Calculated properties

DFT (PBEsol) gives Ti$_4$Mn$_3$Pd in No. 123 a lattice constant a of 4.211 Å, a lattice constant c of 5.991 Å, a density of 7.232 g/cm³, a mean distance to the nearest neighbour of 2.563 Å and a mean distance from Mn to its 8 nearest neighbours of 2.570 Å. hybrid DFT (HSE06) predicts that a SrLa$_4$Te$_5$(1 0 0) slab in No. 139 (6.8-Å-thick slab) has a density of states within about 0.2 eV of the Fermi level of 0.427 states/eV per atom. hybrid DFT (HSE06) predicts that a 2D sheet of ReSeTe has an electron affinity of 3.59 eV. hybrid DFT (HSE06) gives a neutral P vacancy in La3P2 in R-3m (35-atom cell) a density of states within about 0.4 eV of the Fermi level of 0.772 states/eV per atom. BEEF-vdW predicts that Ni substituting for Co in a sheet of AuCoF6 (1 in 4) has an ionization potential of 8.43 eV. r²SCAN+SOC predicts that a dizirconium silicide(1 0 0) slab in No. 139 (9.7-Å-thick slab) has a density of states within about 0.2 eV of the Fermi level of 0.970 states/eV per atom. DFT (r2SCAN) gives a neutral Te vacancy defect (site 3 of 4) in Zr$_2$TaNbTe$_8$ in No. 164 (36-atom supercell) a density of states within about 0.4 eV of the Fermi level of 0.541 states/eV per atom. MS1 gives a 2D sheet of copper(III) fluoride an ionization potential of 9.96 eV. PET-OMAD-S (machine-learned potential) gives Y$_3$Ag$_2$Ga in No. 12 a shear modulus (Hill average) of 27.85 GPa, a Young's modulus (Hill average) of 73.60 GPa, a Poisson's ratio (Hill average) of 0.321, a longitudinal speed of sound in a polycrystal of 3.964 km/s, a transverse speed of sound in a polycrystal of 2.034 km/s and an elastic Debye temperature of 239.6 K. LAK predicts that a Cs$_2$PdSb$_2$(0 1 0) slab in No. 63 (15.1-Å-thick slab) has an ionization potential of 2.36 eV. TASK gives a (001) thin film of Sr$_2$PdIn$_2$ (film thickness ~11 Å, plane indexed on the ordered lattice, Al replacing the outermost In atoms) a calculated band gap of 0.00 eV. MACE-MPA-0 (machine-learned potential) gives Ni on the Zn site (site 2 of 3) in Y$_6$Zn$_5$Sn in No. 12 (1-in-10 replacement) a substitution energy of 0.06 eV. HSE06+D3(BJ) predicts that a neutral Sn-on-Se antisite defect (next to 1 Pd and 2 Sn) in PdSnSe$_4$ in No. 12 (36-atom supercell) has a calculated gap between filled and empty levels of 0.000 eV. DFT (r2SCAN) predicts that Cd$_4$Zn$_2$S$_3$Te$_3$ in No. 8 has a volume of 27.8 Å³ per atom. DFT (r2SCAN) predicts that Hg on the Cd site in YbCdGe in No. 157 (1-in-9 replacement) has a lattice constant a of 7.266 Å, a lattice constant c of 4.370 Å, a mean distance from the doped site to its 12 nearest neighbours of 3.158 Å and a change in volume per atom of 0.091 %. DFT (r2SCAN) gives a MgSc$_2$Hf(1 1 0) slab in No. 123 (6.8-Å-thick slab) a mean distance to the nearest neighbour of 3.047 Å, a distance between the film's outermost nuclei of 4.546 Å and a shortest distance between two atoms of 2.923 Å. SevenNet-0 (machine-learned potential) predicts that a neutral Mo vacancy defect (site 1 of 3) in Mo$_3$VS$_5$Se$_3$ in No. 156 (36-atom host supercell, chemical potentials taken from the elemental phases) (remark: doubtful: it includes the strain energy of another functional's geometry) has a formation energy of 4.23 eV. r²SCAN+SOC predicts that a neutral N vacancy defect (site 1 of 3) in Nb$_5$WC$_3$N$_3$ in No. 156 (48-atom supercell) has a density of states within about 0.4 eV of the Fermi level of 0.350 states/eV per atom. hybrid DFT (HSE06) gives Ir on the Cu site in orthorhombic lanthanum cuprate (1-in-4 replacement) a density of states within about 0.4 eV of the Fermi level of 0.050 states/eV per atom. DFT (PBEsol) gives Sc5Ni4Zn in P4/mmm a volume of 15.8 Å³ per atom. BLYP gives HfBi2 in P4/nmm (remark: doubtful) a density of states within about 0.4 eV of the Fermi level of 0.371 states/eV per atom. DFT-LDA gives a Co$_2$Cu$_5$(1 0 0) slab in No. 12 (8.2-Å-thick slab) a density of states within about 0.2 eV of the Fermi level of 0.771 states/eV per atom, a spin polarisation near the Fermi level of -57.74 % and a largest spin moment on one atom of 1.550 μB. DFT (PBEsol) predicts that a neutral Au-on-Pt antisite defect (site 2 of 2) in Pt$_4$AuZn$_{10}$ in No. 12 (45-atom host supercell, chemical potentials taken from the elemental phases) has a formation energy of 0.60 eV. r²SCAN+SOC predicts that AuCu$_2$In$_4$ in No. 12 has a volume of 20.5 Å³ per atom. PET-MAD-S 1.6 (machine-learned potential) predicts that Li2RaGeTeSe3 in Cm has a formation energy of -1.18 eV per atom. PBE0 gives a neutral Se vacancy defect (site 3 of 3) in ordered BaSe$_{1.5}$S$_{0.5}$ in No. 1 (36-atom supercell) a calculated widest gap near the Fermi level of 2.653 eV and a calculated gap between filled and empty levels of 2.653 eV. AM05+SOC predicts that a neutral O vacancy defect (site 4 of 10) in K$_2$Cr$_3$O$_{10}$ in No. 14 (60-atom supercell) has a net spin moment of the cell of 1.999 μB, a largest spin moment on one atom of 0.919 μB and a largest orbital moment on one atom, in size of 0.031 μB. DFT (PBEsol) gives a Cs$_2$PbF$_2$Cl$_2$(1 0 0) slab in No. 139 (12.2-Å-thick slab) a surface energy of 0.19 J/m². HISS predicts that a neutral Sn vacancy defect (site 1 of 2) in Cd$_3$ZnSn$_2$O$_8$ in No. 6 (28-atom supercell) (remark: doubtful) has a calculated widest gap near the Fermi level of 1.180 eV. PET-OMat-S (machine-learned potential) predicts that Ag substituting for Cu in CuBC4N4 in P-43m (1 in 4) has a substitution energy of 0.82 eV. DFT (r2SCAN) gives Au4Cu2Zn3 in C2/m a lattice constant a of 11.97 Å, a lattice constant b of 3.774 Å, a lattice constant c of 6.295 Å, a density of 13.66 g/cm³, a mean distance to the nearest neighbour of 2.653 Å and a β of the conventional cell of 108.1 °. DFT (r2SCAN) predicts that Na on the Hf site (site 3 of 3) in Hf$_5$TaC$_4$N$_2$ in No. 164 (1-in-15 replacement) has a density of states within about 0.4 eV of the Fermi level of 0.180 states/eV per atom.